{"formula": "dipolar dissociation (DD) channel e⁻ + FCO → F⁻ + [CO]⁺ + e⁻ (gas phase)", "xc": "PBE0-D3(BJ)//ωB97X-D3(BJ)", "remark": "not checked against measurements", "thermochemical threshold energy at 0 K [eV]": 12.56}
{"formula": "4H-SiC", "sg": "P63mc", "case": "interstitial Co, 4H polytype, charge 0, spin 1/2, about Cs symmetry, nucleus: C with 4 Si at 1.84 to 1.97 Å and 1 Co at 2.03 Å, 2.03 Å from the atom with the most spin", "xc": "PBEsol on HSE06 geometries", "remark": "this charge is never the stable one", "isotropic ¹³C hyperfine coupling a [MHz]": 2.26, "axial ¹³C hyperfine coupling b (A∥ = a + 2b) [MHz]": -2.13, "net spin on the atom (in its Voronoi cell) [electrons]": 0.029}
{"formula": "gas-phase DI channel e⁻ + WO(NH2) → 2e⁻ + W(NH2)⁺ + O", "xc": "B2GP-PLYP-D3(BJ)//ωB97X-D3(BJ)", "remark": "not checked against measurements", "thermochemical threshold energy at 0 K [eV]": 14.37}
{"formula": "amorphous InGaZnO4", "case": "O atom (bonded to 3 In and 1 Ga at 1.99 to 2.19 Å), defect-free, quenched sample 6", "xc": "r2SCAN", "remark": "such values missed their lab check; a learned potential made the glass", "quadrupole coupling C_Q of ¹⁷O [MHz]": -2.51, "field-gradient asymmetry η": 0.76}
{"formula": "clean W(110) surface", "case": "N atom (bonded to 2 C, and to W of the surface) of intact adsorbed pyridine, surface coverage 0.88 nm⁻²", "xc": "r²SCAN on r²SCAN+rVV10 geometries", "Bader charge of N (ground state) [e]": -1.26, "Bader charge of N (with the core hole, counting its charge) [e]": -1.22, "adsorbate's gain of Bader electrons with the core hole (which overstates the charge transfer)": 0.85}
{"formula": "diamond cubic Si", "sg": "Fd-3m", "case": "B on a lattice site adjacent to In on a lattice site, total spin moment of 0 μB in the 0 charge state and 1 μB in the -1 charge state", "xc": "DD-r²SCAN", "remark": "the spin is unsure; from an extrapolated curve; such barriers missed their lab check, and real ones can be far lower", "classical capture barrier from the configuration-coordinate curves (hole capture at charge -1) [eV]": 0.11}
{"formula": "free-standing (110) slab of tetragonal (P42/nmc) Hf0.5Zr0.5O2 with 6 cation layers", "case": "indexed on a 3.6 × 3.6 × 5.2 Å cell, Hf and Zr in alternate planes, in-plane lattice relaxed, with areas as cut, bare", "xc": "one-shot HSE06 on r²SCAN+rVV10 orbitals and geometries", "remark": "not checked against measurements; the k-mesh can miss a band edge", "ionisation energy (mean of both faces) [eV]": 8.43, "electron affinity (mean of both faces) [eV]": 3.25, "calculated band gap (counting any surface states) [eV]": 5.19}
{"formula": "gas-phase reaction ZrCl4(OMe2) → ZrCl4 + Me2O", "xc": "a collision-limit estimate on PBE0-D3(BJ)", "remark": "not checked against measurements", "log10 of an upper bound on the high-pressure rate constant in s⁻¹ (200 °C)": 10.5, "log10 of an upper bound on the high-pressure rate constant in s⁻¹ (300 °C)": 11.7, "log10 of an upper bound on the high-pressure rate constant in s⁻¹ (400 °C)": 12.5}
{"formula": "hydroxylated α-Al2O3(0001), with 15.3 bridging OH per nm²", "case": "surface O atom (bonded to H and 2 Al, and to Hf of the adsorbate; donating 2 H bonds to O; level with the adsorbate-free surface's top heavy atom; O-Al 1.86 to 2.09 Å, O-adsorbate Hf 2.25 Å) beside the adsorbed product of the step O-H* + HfI4 → O-HfI3* + HI, coverage 0.73 per nm²", "xc": "r²SCAN+rVV10", "remark": "the product may have lower forms", "bond length O-H [Å]": 0.98, "shortest hydrogen-bond length from H to its acceptor (donated to O) [Å]": 2.02}
{"formula": "Dy2O3", "sg": "Ia-3", "case": "Na interstitial", "xc": "r2SCAN", "remark": "this charge state isn't settled", "Bader charge of the Na atom (defect charge +1) [e]": 0.82, "Bader charge of the Na atom (defect charge -1) [e]": 0.83}
{"formula": "C-type Sc2O3", "case": "Al interstitial", "xc": "DD-RSH-CAM", "remark": "a lower state may be missing; a further charge may be stable; this method missed its lab check", "highest stable charge [e]": 3, "lowest stable charge [e]": -1}
{"formula": "an antiparallel bilayer of PtSe2 on HfSe2 in AbC CbA stacking", "case": "sites lettered from the bottom, anions in capitals, strained to a common lattice", "xc": "optB86b-vdW", "remark": "not checked against measurements; sensitive to the choice of valence shells", "energy relative to AbC AcB stacking [meV per unit cell]": 88.42, "interlayer spacing between the facing atomic planes [Å]": 3.647}
{"formula": "the reaction TiF* → Ti* + F* on Si-terminated C49-TiSi2(021) (axes a < c < b)", "xc": "harmonic transition-state theory on rev-vdW-DF2", "remark": "this method missed its lab check on barriers", "log10 of the forward rate constant in s⁻¹ (200 °C)": 1.2, "log10 of the forward rate constant in s⁻¹ (300 °C)": 3.1, "log10 of the forward rate constant in s⁻¹ (400 °C)": 4.5, "log10 of the backward rate constant in s⁻¹ (300 °C, per site at unit coverages)": 11.5}
{"formula": "Ta4N3", "sg": "I4/mmm", "case": "Cu diffusion by exchange with a vacancy, ordered alloy, substitutional on the Ta site, paired with a Ta vacancy", "xc": "RPBE on r²SCAN geometries", "remark": "the same calculation in r2SCAN missed its lab check", "activation energy of diffusion at a fixed vacancy concentration [eV]": 3.76}
{"formula": "gaseous Mo(PH3)", "case": "name: (phosphine)molybdenum", "xc": "ωB97M-V//ωB97X-D3(BJ)", "remark": "a species has a lower, rearranged form; the ion is at best metastable", "change in the anion's energy on relaxing from the neutral's geometry [eV]": 0.01}
{"formula": "two-atom system of uncharged Zn and In in free space", "case": "lowest electronic state found, unrestricted calculation", "xc": "scalar-relativistic r²SCAN", "net number of unpaired spins (0.7 Å apart)": 1, "net number of unpaired spins (0.8 Å apart)": 1, "net number of unpaired spins (0.9 Å apart)": 1, "net number of unpaired spins (1 Å apart)": 3, "net number of unpaired spins (1.1 Å apart)": 3, "net number of unpaired spins (1.2 Å apart)": 3}
{"formula": "borosilicate glass with an atomic ratio B:Si = 4:15 (modeled as Si30B8O72)", "case": "reaction Si-O + HF → Si-F + H-O of one molecule with one Si-O bond, at the top of the barrier, for one 1.62 Å bond picked for a low TS, first shell of attacked Si: 4 O, of leaving O: 2 Si, angle at that O: 130°", "xc": "r²SCAN+rVV10", "remark": "the glass is a bond-switching model; the attacked bond doesn't fully break", "Bader charge of the attacked Si [e]": 3.26, "Bader charge of the leaving O [e]": -1.58, "Bader charge of the molecule's F [e]": -0.81, "Bader charge of the transferred H [e]": 0.69}
{"formula": "gas-phase reaction Zr(NMe2)3(NEtMe) → ZrH(NMe2)3 + MeN=CHMe", "xc": "ωB97M(2)//PBE0-D3(BJ)", "remark": "not checked against measurements; the saddle lies below the separated products", "activation enthalpy at 298 K (one step) [kJ/mol]": 157.9}
{"formula": "wurtzite AlN", "case": "Co substituting for Al, charge q = 0, 2S = 4, n_def = 1×10²⁰ cm⁻³", "xc": "r²SCAN + T-matrix and Boltzmann transport", "remark": "this method missed its lab check; leaves out scattering by the defect's spin or reorientation", "lattice thermal conductivity at 300 K (perpendicular to c) [W/(m K)]": 176, "lattice thermal conductivity at 300 K (along c) [W/(m K)]": 171}
{"formula": "free-standing (110) slab of tetragonal (P42/nmc) ZrO2 with 6 cation layers", "case": "indices referred to a 3.6 × 3.6 × 5.2 Å cell, 1 × (2 N substituting for 3 O) per 26 Å² surface cell on each side", "xc": "r²SCAN+rVV10", "remark": "not checked against measurements; only metastable; rough", "energy of a triplet state above the singlet [eV]": 3.3}
{"formula": "O on N's site in a stack of amorphous HfO2 and amorphous SiO2 between TiN(001) electrodes with 1.7 more O per nm²", "case": "in the electrode's outer plane at interface 1 (with the amorphous HfO2), at a site bonded to 5 Ti, 8.6×10¹³ per cm²", "xc": "PBEsol", "remark": "one site in one model; only its sign was checked against measurements", "shift of the electron barrier (positive if the effective work function rises) [eV]": -0.04}
{"formula": "Heusler Ni2ScAl", "case": "(111) single crystal, in-plane transport perpendicular to [10-1], fully diffuse surface scattering (p = 0)", "xc": "r²SCAN + a Boltzmann size-effect model", "remark": "not checked against measurements; its bulk resistivity comes from a calculation that missed its lab check", "thin-film resistivity at 295 K (5 nm thick) [μΩ cm]": 28.2, "thin-film resistivity at 295 K (10 nm thick) [μΩ cm]": 20.4, "thin-film resistivity at 295 K (20 nm thick) [μΩ cm]": 16.7}
{"formula": "TiBr4 adsorbed on β-Si3N4(0001) with 6.0 NH2 and 6.0 NH per nm²", "case": "coverage 0.67 per nm², intact", "xc": "r²SCAN+rVV10", "net Bader charge on the adsorbate [e]": -0.19, "vacuum level shift on adsorption [eV]": 1.33}
{"formula": "MgCl2(10-14) surface", "case": "reaction Mg* + Cl* + Hacnac(g) → Mg(acnac)* + HCl(g) (acnac = 4-iminopent-2-en-2-olate) at a top Mg atom (originally bonded to 5 Cl), in-plane supercell area: 1.56 nm2", "xc": "RPBE//r²SCAN+rVV10", "remark": "not checked against measurements", "reaction energy of the ligand's uptake [eV]": 0.56}
{"formula": "interstitial N segregated to the B20 CoSi(001)/TiN(111) interface with Ti termination of the TiN", "case": "1.15 nm² of interface per solute atom, surface cell ratio 6:15, relative rotation 0°, residual TiN strain 1.5% / -2.4%", "xc": "r2SCAN", "remark": "not checked against measurements; an idealized interface, with no sites tried inside the TiN; the host has moments that may be an artifact; the interface was relaxed in a higher electronic state; the conductor would break within itself first", "free-surface segregation energy from an interstitial site in bulk CoSi (negative if bound) (solute on the TiN fracture surface) [eV]": -5.54}
{"formula": "gaseous CBr3", "case": "name: tribromomethyl radical", "xc": "PBE0-D3(BJ)//ωB97X-D3(BJ)", "adiabatic ionization energy [eV]": 7.82}
{"formula": "polar orthorhombic (Pca21) Hf0.5Zr0.5O2 with Al on 12.5% of the cation sites and F on 6.25% of the anion sites", "case": "stress-free, one quasi-random Hf14Zr14Al4O60F4 cell", "xc": "PBEsol", "remark": "not checked against measurements; a more distorted form of the stress-free polar phase is lower; uncertain, as one strain is very soft", "Hill bulk modulus [GPa]": 179, "Hill shear modulus [GPa]": 83}
{"formula": "W at the Σ3 (111)[1-10] symmetric tilt grain boundary (coherent twin) in fcc Cu", "case": "substituting for Cu, 6.02 solute atoms per nm²", "xc": "r²SCAN + Landauer transport", "remark": "this method missed its lab check on pure metals' clean boundaries; the solute hardly binds there; the solute's site lies off the boundary plane; may not be converged", "specific resistance added to the clean boundary's [fΩ m²]": 1.34, "specific resistance [fΩ m²]": 1.36, "mean electron reflection probability [%]": 60.4, "Landauer conductance per area [×10¹⁵ S/m²]": 0.4424}
{"formula": "clean Mo(110) surface", "case": "bis(tert-butylimido)bis(dimethylamido)molybdenum adsorbed on a full inhibitor layer of bis(dimethylamino)dimethylsilane (bound by SiMe2(NMe2)2 → SiC6H17N2* + ½ H2; 2.0 per nm²), less one molecule per cell,, 1.54 nm² periodic slab model", "xc": "rev-vdW-DF2//r²SCAN+rVV10", "remark": "not checked against measurements; the inhibitors move aside, over an unknown barrier", "molecular adsorption energy (negative if bound) [eV]": -1.11}
{"formula": "antipolar o-Hf0.5Zr0.5O2 (Pbca) containing 3.12% Gd and 3.12% Ga on a cation basis plus compensating V_O on 1.56% of the O sublattice", "case": "fully relaxed Hf15Zr15GdGaO63 supercell, one special quasi-random structure", "xc": "LDA", "remark": "not checked against measurements", "energy relative to the polar Pca21 phase [meV per formula unit]": -13.8}
{"formula": "homogeneous gas-phase silylation step CuI + Si2H6 → Cu(SiH3) + SiH3I", "xc": "ωB97M-V//ωB97X-D3(BJ)", "remark": "not checked against measurements", "reaction enthalpy at 298 K [kJ/mol]": 27.6, "Gibbs energy of reaction at 100 °C and 1 bar [kJ/mol]": 25.1, "Gibbs energy of reaction at 200 °C and 1 bar [kJ/mol]": 24.5, "Gibbs energy of reaction at 300 °C and 1 bar [kJ/mol]": 23.9, "Gibbs energy of reaction at 400 °C and 1 bar [kJ/mol]": 23.5}
{"formula": "alpha-MoSi2", "case": "Mo vacancy defect", "xc": "PBEsol", "remark": "not checked against measurements", "relaxation volume [Å³]": -3.0, "slope of the formation energy with tensile biaxial strain in the (001) plane [meV/%]": 101, "slope of the formation energy with tensile strain under uniaxial stress along [100] [meV/%]": 37}